Calculated properties

| crystal | space group | functional | remark | formation energy [eV per atom] |
|---|---|---|---|---|
| Sr2SeTe | #123 | PBEsol | - | -1.86 |
| V6PtIn | #200 | HSE06 | doubtful: it includes the strain energy of another functional's geometry | -0.20 |